When MgBe2Al2N4 in P-3m1 is calculated with r2SCAN, the ΔHf is -1.31 eV per atom.